crystal & space group & theory & ΔE_f [eV/atom] \\
\hline
In1 N2 Ti1 W1 & Amm2 & r²SCAN & -0.9 \\
Ag5 F12 H2 & C2/m & r²SCAN & -1.4 \\
Br2 Cs1 Mn2 Sb1 & P222 & r²SCAN & -1.0 \\
Np1 Pd2 Sb1 & Pnma & r2SCAN+rVV10 & -0.7 \\
Au4 Mo1 Te4 & Pca21 & r2SCAN+rVV10 & -0.1 \\
Th3Mn9Fe2B4 & P6/mmm & r²SCAN & -0.2 \\
In1 N3 Sc2 & I4/mmm & r²SCAN & -1.4 \\
As1 Li2 S4 Sc3 & R-3m & r²SCAN & -1.9 \\
Hf1 Ni3 & P63/mmc & r²SCAN & -0.5 \\
B1 Fe1 Se3 & Pnma & r2SCAN+rVV10 & -0.1 \\
Cu1 Ga1 O4 Sc1 & R3m & r2SCAN+U & -2.3 \\
VCr2CoAs3 & P21/m & r2SCAN+rVV10 & -0.4 \\